We ran SevenNet-l3i5 (machine-learned potential) on an iron-for-palladium substitution in PdAgZn₂ [P4/mmm] (1 in 8) (remark: doubtful: it relaxed to a cell whose proportions differ from the given one's by over 8%) and found that its ΔE_sub is 1.5 eV.
When a zinc-for-platinum substitution in filled skutterudite BaPt₄Ge₁₂ (1 in 8) is calculated with DFT-r2SCAN, the a-axis lattice constant is 8.728 angstrom, the average distance from the impurity site to the 6 nearest atoms is 2.592 angstrom and the atomic volume change ΔΩ/Ω_0 is 0.342 %.